Crystal & Symmetry & System & Theory & Remark & Result \\
\hline
monoclinic hafnium oxide & - & C interstitial, spin magnetic moments of 1 and 0 μB in charge states -3 and -4, respectively, metastable in charge state -4 & DD-r2SCAN + one-dimensional multiphonon theory with HSE06 coupling & one charge is never the lowest (negative U); the same atoms are lower as another defect; the repulsion is overstated; such values missed their lab check badly, and real capture can be far faster & electron capture cross-section σ$_{n}$ at 300 K via direct multiphonon emission, defect charge q = -3 before capture 2.3e-20 cm² \\
diamond cubic Si & Fd-3m & Sn on Si's site next to interstitial Si, net spin 0 μB at charge +2 and 1 μB at charge +1 & r2SCAN + one-dimensional multiphonon theory with HSE06 coupling & one charge is never the lowest (negative U); such values missed their lab check badly, and real capture can be far faster & hole capture cross section by direct multiphonon emission at 300 K for the defect in charge state +1 6.9e-18 cm² \\
β-silicon nitride & - & Ge–vacancy defect pair ($\mathrm{Ge_{Si}}$–$\mathrm{V_{N}}$), nitrogen site having 3 silicon neighbours, mean distance 1.74 Å, excess of spin-up over spin-down worth 1 μB at charge -2 and 0 μB at charge -3, charge -3 relaxed to a metastable form & HISS + one-dimensional multiphonon theory with HSE06 coupling & other routes probably dominate; the repulsion is overstated; such values missed their lab check badly, and real capture can be far faster & electron capture cross-section σ$_{n}$ at 300 K via direct multiphonon emission, defect charge q = -2 before capture 6.7e-23 cm² \\
wurtzite gallium nitride & P6$_{3}$mc, No. 186 & N-site vacancy, μ$_{tot}$(q = +2) = 1 μB, μ$_{tot}$(q = +1) = 0 μB & r2SCAN + one-dimensional multiphonon theory with HSE06 coupling & one charge is never the lowest (negative U); one charge would lose its carrier to a band; depends on where the coupling is taken; such values missed their lab check badly, and real capture can be far faster & hole capture cross section by direct multiphonon emission at 300 K for the defect in charge state +1 6.4e-24 cm² \\
zinc-blende Si$_{0.5}$Ge$_{0.5}$ & F$\bar{4}$3m, No. 216 & B interstitial, alloy with ordered site occupancy, spin-only moment 0 μ_B at charge state +1, 1 μ_B at charge state 0, higher-energy metastable configuration at charge state 0 & HSE06 + one-dimensional multiphonon theory & one charge is never the lowest (negative U); from an extrapolated curve; near or past the s-wave limit, so it only shows fast capture; such values missed their lab check badly, and real capture can be far faster & electron capture cross-section σ$_{n}$ at 300 K via direct multiphonon emission, defect charge q = +1 before capture 3.5e-13 cm²; electron capture cross-section σ$_{n}$ at 150 K via direct multiphonon emission, defect charge q = +1 before capture 6.4e-13 cm²; electron capture cross-section σ$_{n}$ at 450 K via direct multiphonon emission, defect charge q = +1 before capture 2.3e-13 cm²; electron trapping coefficient at 300 K via direct multiphonon emission, trap charge state +1 prior to capture 7.2e-06 cm³/s; local Arrhenius activation energy of the electron-capture cross-section σ$_{n}$ at about 300 K, trap charge +1 before capture -0.03 eV \\
α-quartz silica & P3$_{2}$21, No. 154 & Ga–H defect pair ($\mathrm{Ga_{Si}}$–$\mathrm{H_{i}}$), μ$_{tot}$(q = +1) = 1 μB, μ$_{tot}$(q = 0) = 0 μB & DD-r2SCAN + one-dimensional multiphonon theory with HSE06 coupling & from an extrapolated curve; such values missed their lab check badly, and real capture can be far faster & hole capture cross section by direct multiphonon emission at 300 K for the defect in charge state 0 8.3e-15 cm² \\
monoclinic IGZO & P2/m, No. 10 & vacancy–H defect pair ($\mathrm{V_{Zn}}$–$\mathrm{H_{i}}$), no cation disorder, net spin moment per supercell 1 μB in charge state +2 and 0 μB in charge state +1 & HISS + one-dimensional multiphonon theory with HSE06 coupling & the carrier changes its orbital on the way; from an extrapolated curve; depends on where the coupling is taken; such values missed their lab check badly, and real capture can be far faster & hole capture cross section by direct multiphonon emission at 300 K for the defect in charge state +1 4.6e-18 cm² \\
4H-SiC & P63mc & Pd on Si's site, on the hexagonal site of Si, net spin 0 μB at charge +2 and 1 μB at charge +1 & HSE06 + one-dimensional multiphonon theory & other routes probably dominate; such values missed their lab check badly, and real capture can be far faster & hole capture cross section by direct multiphonon emission at 300 K for the defect in charge state +1 1.8e-20 cm²; hole capture cross section by direct multiphonon emission at 150 K for the defect in charge state +1 3.1e-21 cm²; hole capture cross section by direct multiphonon emission at 450 K for the defect in charge state +1 4e-20 cm²; hole capture coefficient C$_{p}$ at 300 K by direct multiphonon capture, initial charge state +1 1.7e-13 cm³/s; apparent activation energy E$_{σ}$ for hole capture at charge +1, from the cross-section near 300 K 0.06 eV \\